First-principles data

Q: What does DFT-PBE give for TaNbRu2 in I4/mmm (at 5 GPa)?
A: The V/N is 16 A^3/atom.

Q: What does DFT (LDA) give for monoclinic Hf3ZrO8 in C2/c?
A: The electron effective mass is 0.83 mₑ.

Q: What does DFT-PBEsol give for tetragonal Pb2CdSn2Te5 in P4mm?
A: The ΔEf is -0.2 eV per atom.

Q: What does DFT-PBEsol give for trigonal TaNbCN in P3m1 ((11-20) in-plane biaxial strain of +1.2%)?
A: The strain perpendicular to the (11-20) plane is -1.555 %.

Q: What does DFT (LDA) give for monoclinic Ta3NbO10 in Pm ((001) in-plane biaxial strain of -0.8%)?
A: The d_max from Nb to its first coordination shell is 2.207 angstrom and the strain perpendicular to the (001) plane is 0.632 %.

Task: estimate the optB88-vdW result for Ga2AlN3 in P63mc (remark: doubtful: it includes the strain energy of another functional's geometry).
Answer: ΔEf -1.1 eV per atom

Q: What does MEAM (force field) give for tetragonal MnFeNi2 in I-4m2?
A: The stiffness matrix element C44 is 79.01 GPa, the Poisson's ratio (Hill) is 0.338, the longitudinal sound velocity vl (polycrystalline) is 5.516 km/s, the polycrystalline shear wave velocity is 2.731 km/s and the θD from the mean sound velocity is 403.3 K.

Task: estimate the GW (G0W0@PBE) result for InTaS2Se2 in Pm (remark: doubtful: the step to a band edge, which was taken from another method's bands, may not hold here).
Answer: computed VBM–CBM gap 0.5 eV

Q: What does MACE-MPA-0 (machine-learned potential) give for IrWO5 in Amm2 (-0.8% biaxial strain in the (001) plane)?
A: The V/N is 14 A^3/atom.

Task: estimate the MACE-MPA-0 (machine-learned potential) result for trigonal HfTiSn2O8 in P3m1 (uniaxial strain ∥ [0001]: +1%).
Answer: E(ε) − E(0) 0.492 meV atom⁻¹ and uniaxial stress (tension positive) 0.551 GPa

Task: estimate the PBE+U result for Ni3Ga4B3O15 in P1.
Answer: largest atomic spin magnetic moment 1.820 μ_B

Q: What does PW91 give for tetragonal VFeNiSi in I-4m2 (remark: doubtful: it includes the strain energy of another functional's geometry)?
A: The ΔEf is -0.4 eV per atom.

Task: estimate the DFT-PBE result for tetragonal TaTiCN in P4/mmm.
Answer: ΔEf -1.1 eV per atom

Q: What does DFT-PBEsol give for HfZr2Cr in Pmmm (-2% biaxial strain in the (010) plane)?
A: The density of states within about 0.2 eV of the Fermi energy is 1.443 states/eV per atom, the avg. Fermi velocity vF is 3.321 10⁵ m/s, the spin polarization P close to the Fermi level is -18.15 %, the largest atomic spin magnetic moment is 2.173 μ_B, the E(ε) − E(0) is 7.299 meV atom⁻¹ and the half-trace of the in-plane stress tensor (compression negative) is -3.048 GPa.

Task: estimate the DFT-PBE result for trigonal HgCd2S2Se in P3m1 (remark: without LO-TO splitting).
Answer: ω_max(Γ) 266 cm⁻¹

Q: What does WC+SOC give for Sb in Pm-3m (at 1 GPa)?
A: The density of states within about 0.2 eV of the Fermi energy is 0.472 states/eV per atom and the avg. Fermi velocity vF is 15.62 10⁵ m/s.